Computed values

Formula & Symmetry & Theory & Cell volume per atom [A^3/atom] \\
\hline
PbCm2Br2 & P-3m1 & r2SCAN+rVV10 & 33.0 \\